Calculated properties

neon (Ne) in Im-3m, at 2 GPa
functional: HSE06+D3
mean electron mass: 0.73 m_e
observed: Ne (solid, Fm-3m) at ambient pressure: electron mass = 0.5 m_e (from Wannier series of CH3I impurity, impurity exciton spectra)

C4H9N5 in C2/c, -1.5% biaxial strain in the (001) plane, other dimensions held
functional: r2SCAN
mean electron mass: 3.91 m_e

ordered ZnSe0.2Te0.8 in I-4
functional: PBEsol
mean electron mass: 0.08 m_e

Al2MoO6 in P-31m
functional: PBEsol
mean electron mass: 1.69 m_e

C18H12N4 in P-1, at 1.5 GPa
functional: SCC-DFTB+LJ (tight binding)
remark: doubtful
mean electron mass: 3.33 m_e

ZrTiGe2O8 in I-4, +2.4% biaxial strain in the (001) plane
functional: r2SCAN
remark: doubtful
mean electron mass: 8.58 m_e

calcium metavanadate (CaV2O6) in C2/m
functional: PBEsol
remark: doubtful
mean electron mass: 4.81 m_e

Sr2ZrPbO6 in Pmna
functional: TPSS
mean electron mass: 0.40 m_e

lithium hexafluorostannate (Li2SnF6) in P321, +2% biaxial strain in the (10-10) plane
functional: HSE06
remark: doubtful: this method may have relaxed the cell to another structure than the given one
mean electron mass: 0.76 m_e

SnAsS3 in R-3
functional: LDA
mean electron mass: 0.43 m_e

titanium dioxide (TiO2) in Pnma
functional: revTPSS
mean electron mass: 3.56 m_e
observed: TiO2 (anatase, I41/amd): electron mass = 1 m_e (approximate)

CdHgSi2P4 in I-4
functional: HISS
mean electron mass: 0.37 m_e

Rb2GeBr2I2 in I4/mmm
functional: WC
mean electron mass: 0.16 m_e

C2H4N4 in P21/c, at 1.5 GPa
functional: rVV10
mean electron mass: 1.29 m_e

LiCuZnHfS4 in P222, +2% uniaxial strain along [010], other dimensions held
functional: HLE16
mean electron mass: 0.76 m_e

ordered GeS0.5Se1.5 in Cm
functional: r2SCAN+D3(BJ)
mean electron mass: 0.53 m_e